{"compound": "Ta2W3Mo", "space_group": "Cmm2", "method": "EAM (force field)", "volume [Å³ per atom]": 16.5}